Mg4PdAl(100) slab (#97), 6.7-Å-thick slab | MS-B86bl | surface energy: 0.9 J/m2
TiMnO4(001) slab (#13), 4.9-Å-thick slab | SevenNet-0 (machine-learned potential) (remark: not the ground state) | surface energy: 0.8 J/m2
ZrZn3 (P63/mmc), (0001) surface, 4.3 Å film | MS-B86bl (remark: doubtful: it includes the strain energy of another functional's geometry) | surface energy: 1.4 J/m2
AgIn5(010) slab (#65), 19.6-Å-thick slab | DFT-r2SCAN | surface energy: 0.3 J/m2
TlFeS2(100) slab (#12), 5.0-Å-thick slab | DFT-r2SCAN (remark: doubtful) | surface energy: 0.0 J/m2
Ca2Pd6Sb(100) slab (#12), 19.0-Å-thick slab | DFT-r2SCAN | surface energy: 1.2 J/m2
LaRh2NiGa4(10-10) slab (#166), 3.6-Å-thick slab | PET-OMat-S (machine-learned potential) | surface energy: 1.2 J/m2
PdSn(10-10) slab (#194), 10.6-Å-thick slab | DFT-PBEsol | surface energy: 1.1 J/m2
BeTlCl3(001) slab (#12), 10.5-Å-thick slab | DFT-PBEsol | surface energy: 0.0 J/m2
SrPdSb(11-20) slab (#194), 9.0-Å-thick slab | DFT-r2SCAN | surface energy: 0.9 J/m2
LaRhGa(100) slab (#129), 4.3-Å-thick slab | HSE12s (remark: doubtful: it includes the strain energy of another functional's geometry) | surface energy: 1.1 J/m2
cobalt digermanide(101) slab (#140), 9.4-Å-thick slab | MS-PBEl (remark: doubtful: it includes the strain energy of another functional's geometry) | surface energy: 1.1 J/m2
Ti2ZnN(001) slab (#63), 4.1-Å-thick slab | DFT (LDA) | surface energy: 2.3 J/m2
FeCoPt4Ni4(110) slab (#99), 5.6-Å-thick slab | DFT-HSE06 (remark: doubtful: it includes the strain energy of another functional's geometry) | surface energy: 1.9 J/m2
BaRhO6I(11-20) slab (#149), 5.2-Å-thick slab | DFT-r2SCAN | surface energy: 0.8 J/m2
Ag2Sn3Se8(110) slab (#12), 13.0-Å-thick slab | N12 (remark: doubtful: it includes the strain energy of another functional's geometry) | surface energy: -0.1 J/m2
HfRu2Si2(100) slab (#139), 8.1-Å-thick slab | DFT-PBEsol | surface energy: 2.6 J/m2
Ta2Cr(001) slab (#139), 9.7-Å-thick slab | DFT-r2SCAN | surface energy: 2.6 J/m2
ordered Cd0.25Zn0.75Se0.5Te0.5(010) slab (#8), 6.3-Å-thick slab | DFT-r2SCAN | surface energy: 0.3 J/m2
CsMo3Te3(10-10) slab (#176), 8.7-Å-thick slab | DFT-PBEsol | surface energy: 0.1 J/m2
ordered In0.5Ga0.5S(010) slab (#11), 11.0-Å-thick slab | HISS (remark: doubtful: it includes the strain energy of another functional's geometry) | surface energy: 0.3 J/m2
HfTi2Sb (Cmcm), (001) surface, 3.9 Å film | r²SCAN+SOC (remark: doubtful: it includes the strain energy of another functional's geometry) | surface energy: 1.8 J/m2
Hf2CN4(10-11) slab (#164), 11.3-Å-thick slab | SevenNet-0 (machine-learned potential) | surface energy: 0.8 J/m2
V5Ru2(100) slab (#12), 9.3-Å-thick slab | DFT-r2SCAN | surface energy: 3.4 J/m2